Computed values

Compound, Space group, Functional, Enthalpy of formation [eV per atom]
C12H9ClFNO3, #2, r2SCAN+rVV10, -0.36
BiAu2Pd, #59, r2SCAN, -0.09
ThAg2K2Te4, #12, r2SCAN+rVV10, -1.04
Cr4FeCuSe4S4, #216, r2SCAN, -0.81